Computed values

Calculations on Sn2Fe3Mn3 (P4mm) with PBEsol yield an electronic DOS in a window of about ±0.2 eV centered on the Fermi energy of 0.706 states/eV per atom, a spin polarization near the Fermi level of 14.26 % and a largest single-site spin moment (m_max) of 2.203 μB.